{"compound": "tetraberyllium boride (Be4B)", "space_group": "P4/nmm", "system": "(100) surface plane, 8.3 Å thick film", "method": "BEEF-vdW", "surface formation energy [J/m2]": 2.23}
{"compound": "HfMoSi8W2", "space_group": "Fmmm", "system": "Ge_{Si} (next to 1 Mo, 5 Si and 4 W), substitution level 1/16", "method": "DFT (PBEsol)", "substitution energy [eV]": 0.60}
{"compound": "AlGa2Hf2W", "space_group": "C2/m", "method": "DFT (PBEsol)", "longitudinal wave speed c_L in a polycrystal [km s⁻¹]": 4.925, "polycrystalline transverse sound velocity [km s⁻¹]": 2.842, "Debye temperature from elastic constants [K]": 366.2}
{"compound": "A15 niobium-germanium", "system": "Li_{Ge}, substitution level 1/8", "method": "SCAN+rVV10", "remark": "doubtful: it includes the strain energy of another functional's geometry", "substitution energy [eV]": 3.10}
{"compound": "AlSi5Sr4Zn2", "space_group": "P-6m2", "system": "neutral V_{Si} (site 2 of 4), simulation box of 36 atoms", "method": "r2SCAN+D4", "DOS within ~0.4 eV of E_F [states/eV per atom]": 0.303}
{"compound": "AgIn2Ni2", "space_group": "P3m1", "system": "(11-20) surface plane, 4.3 Å thick film", "method": "hybrid DFT (HSE06)", "computed energy gap [eV]": 0.00}
{"compound": "Al7Cu", "space_group": "P1", "method": "DFT (PBEsol)", "DOS within ~0.4 eV of E_F [states/eV per atom]": 0.359}
{"compound": "MnTaTi2", "space_group": "P4/mmm", "system": "(110) surface plane, 16.8 Å thick film", "method": "DFT (PBEsol)", "work function [eV]": 4.52}
{"compound": "F8MgY2", "space_group": "C2/m", "system": "(010) surface plane, 10.5 Å thick film", "method": "hybrid DFT (HSE06)", "surface formation energy [J/m2]": 0.64}
{"compound": "TiRh2Sn", "space_group": "I4/mmm", "method": "DFT (PBEsol)", "DOS within ~0.4 eV of E_F [states/eV per atom]": 0.601}
{"compound": "Al3Ga5N4P4", "space_group": "Pm", "system": "neutral V_{N} (site 2 of 4), vs. pure elements, 32 atoms/cell", "method": "DFT (r2SCAN)", "defect formation enthalpy ΔH_f [eV]": 2.72}
{"compound": "Al2MoTi3", "space_group": "P-3m1", "system": "(10-10) surface plane, 15.4 Å thick film", "method": "r2SCAN+rVV10+SOC", "work function [eV]": 4.05}